First-principles data

| compound | symmetry | system | functional | result |
|---|---|---|---|---|
| LaCrSe3 (001) | Pnma | outermost layer Se, subsurface La | r2SCAN meta-GGA | outward shift δz of outer Se atoms with respect to mid-slab 0.08 Å |
| BaAsSe3 | P21/c | iodine atom occupying a selenium lattice site (ISe), site 4e at 0.36 0.5 0.27, in the growth that favours it most | r2SCAN+rVV10 with HSE06 band edges | defect formation energy of the +1 charge state for E_F at the valence band edge 0.39 eV; defect formation energy of the 0 charge state for E_F at the valence band edge 1.67 eV; defect formation energy of the -1 charge state for E_F at the valence band edge 3.07 eV |